Computed values

With r²SCAN, we obtain for YScNi2Bi2 (space group Pm) an energy of formation of -0.7 eV per atom.
Calculations on Na$_3$Sc(PO$_4$)$_2$ (space group C2/m, No. 12) with r²SCAN yield an energy of formation of -2.7 eV per atom.
Calculations on NiPdCuSn (space group I-4m2) with r²SCAN yield an energy of formation of -0.2 eV per atom.
Calculations on Ti2MnPt3 (space group P4/mmm) with r²SCAN yield an energy of formation of -0.9 eV per atom.
Calculations on La3Pd4Cu2 (space group C2/m) with r²SCAN yield an energy of formation of -0.7 eV per atom.
With r2SCAN+rVV10, we obtain for SrCe$_2$PuAs$_4$ (strontium cerium plutonium arsenide) (space group P2/m, No. 10) an energy of formation of -1.5 eV per atom.
Calculations on Mg$_5$SnBr$_{12}$ (magnesium tin bromide) (space group C2/m, No. 12) with r2SCAN+rVV10 yield an energy of formation of -1.5 eV per atom.
With r²SCAN, we obtain for the Pd-Ag-Au compound PdAg$_5$Au$_4$ (space group P4/mmm, No. 123) an energy of formation of -0.1 eV per atom.
Calculations on TaNb2W2Mo4 (space group C2/m) with r²SCAN yield an energy of formation of -0.1 eV per atom.
With r²SCAN, we obtain for CaRuO$_4$F (space group C2/m, No. 12) an energy of formation of -1.8 eV per atom.
With r2SCAN+rVV10, we obtain for Gd(NH$_3$)Br$_3$ (space group P$\bar{1}$, No. 2) an energy of formation of -1.3 eV per atom.
Calculations on the Sr-Ca-Ni-Sn compound SrCaNi$_8$Sn$_4$ (space group I422, No. 97) with r²SCAN yield an energy of formation of -0.3 eV per atom.
Calculations on the Y-Ni-Cu compound Y$_3$Ni$_8$Cu (space group R3m, No. 160) with r²SCAN yield an energy of formation of -0.3 eV per atom.
With r²SCAN, we obtain for Zr5Te (space group C2/m) an energy of formation of -0.3 eV per atom.
Calculations on Ca$_2$CuGe$_6$ (calcium copper germanide) (space group Amm2, No. 38) with r²SCAN yield an energy of formation of -0.3 eV per atom.
With r²SCAN, we obtain for NiRh5Pt6 (space group Immm) an energy of formation of 0.0 eV per atom.
Calculations on CuIn5Te8 (space group C2) with r2SCAN+rVV10 yield an energy of formation of -0.4 eV per atom.
With r²SCAN, we obtain for silica (space group C2/m, No. 12) an energy of formation of -3.0 eV per atom. Measurements on SiO2 (alpha, P3121) find a formation enthalpy of -910.94 kJ/mol (298 K).
With r2SCAN+rVV10, we obtain for Rb$_2$SnBrCl$_5$ (space group I4mm, No. 107) an energy of formation of -1.8 eV per atom.
Calculations on RbYSi2O6 (space group C2/c) with r²SCAN yield an energy of formation of -3.1 eV per atom.
With r²SCAN, we obtain for the Hf-Mn-Al compound HfMnAl (space group Imma, No. 74) an energy of formation of -0.4 eV per atom.
Calculations on YTeCl (space group Pmmn) with r2SCAN+rVV10 yield an energy of formation of -2.1 eV per atom.
With r²SCAN, we obtain for Bi$_6$ZnO$_8$(SO$_4$)$_2$ (space group C2, No. 5) an energy of formation of -1.5 eV per atom.
Calculations on the Sr-La-Au compound SrLa$_2$Au$_3$ (space group P4/mmm, No. 123) with r²SCAN yield an energy of formation of -0.8 eV per atom.
With r²SCAN, we obtain for Ta3Al2Si4 (space group C2) an energy of formation of -0.4 eV per atom.
With r²SCAN, we obtain for PtSc6Se3S2 (space group C2/m) an energy of formation of -1.8 eV per atom.
Calculations on HoCr$_2$Si$_2$ (holmium chromium silicide) (space group I4/mmm, No. 139) with r²SCAN yield an energy of formation of -0.6 eV per atom.
With r²SCAN, we obtain for the W-Rh-Al compound WRh$_3$Al$_2$ (space group P4/mmm, No. 123) an energy of formation of -0.8 eV per atom.
With r2SCAN+U, we obtain for Sr$_2$La$_2$CuMnO$_8$ (space group P4/mmm, No. 123) an energy of formation of -2.8 eV per atom.
With r²SCAN, we obtain for HoIrF$_7$ (holmium iridium fluoride) (space group P2$_1$, No. 4) an energy of formation of -2.9 eV per atom.
With r2SCAN+rVV10, we obtain for SrBiBS$_4$ (space group C2/m, No. 12) an energy of formation of -1.1 eV per atom.
Calculations on Pt8Ga2Sb (space group C2/m) with r²SCAN yield an energy of formation of -0.4 eV per atom.